At the DFT (PBEsol) level, CaIrSi3 (I4mm) shows a formation energy of -0.68 eV/atom.
According to DFT (r2SCAN), ZrPtP2Cl2 (P2/m) has a formation energy of -0.60 eV/atom.
At the DFT (PBEsol) level, YInN2 (P3m1) shows a formation energy of -0.84 eV/atom.
At the DFT (r2SCAN) level, In6PAs5 (P3m1) shows a formation energy of -0.38 eV/atom.
According to MACE-MPA-0 (machine-learned potential), an ultrathin sheet of niobium disulfide (NbS2) has a formation energy of -1.03 eV/atom.
According to rev-vdW-DF2, Cr2PI (P3m1) has a formation energy of 0.13 eV/atom.
Experiment gives Cs2WCl6 (Fm-3m) a formation enthalpy of -1.665 eV/atom (298 K, combustion calorimetry). According to DFT (PBE), vacancy-ordered double perovskite cesium hexachlorotungstate(IV) (Fm-3m) has a formation energy of -1.40 eV/atom.
According to MACE-MPA-0 (machine-learned potential), HfNi6Al (P4/mmm) has a formation energy of -0.49 eV/atom.